According to HSE06+D3, NaN3 [R-3m] has a computed band gap of 5.42 eV.
According to r2SCAN+rVV10, CuHgIO6 [C2/m] has a magnetic moment per atom of 0.00 μ_B/atom.